Simulation summary

Crystal  Symmetry  Case  Functional  Remark  Result
Ag1 F1 O2  No. 20  -  r2SCAN+D3(BJ)  -  theoretical band gap E_g 0.00 eV
Hf6NiBi2  P-62m  -  r2SCAN+rVV10  -  V/N 21.1 Å³/atom
NaLiCoS2  Cm  -  LDA  -  net spin moment 0.00 μB per atom
Cu4 Sc3  No. 139  (001) plane strained biaxially by +0.8%  r2SCAN+rVV10  -  theoretical band gap E_g 0.00 eV
Ca2 Cu4 Ge1 S8 Si1  No. 38  -  MS1  doubtful: it includes the strain energy of another functional's geometry  E_f -0.81 eV per atom
Au5 Fe2 Si1  No. 55  -  HSE06  not the ground state  near-Fermi-level density of states (DOS, window half-width ≈ 0.4 eV) 0.302 states/eV per atom; DOS spin polarization near E_F -22.68 %; highest spin moment of any atom 3.330 μ_B
Ca8 Cd1 Ga1 Zn6  No. 65  -  PBEsol  -  near-Fermi-level density of states (DOS, window half-width ≈ 0.4 eV) 0.644 states/eV per atom
Co2Pt2NiAl  C2/m  +1.5% uniaxial strain along [001]  r²SCAN  doubtful: the cells may be in different spin or electronic states, so their differences needn't come from the stated change  near-Fermi-level density of states (DOS, window half-width ≈ 0.2 eV) 0.834 states/eV per atom; DOS spin polarization near E_F -60.27 %; highest spin moment of any atom 1.884 μ_B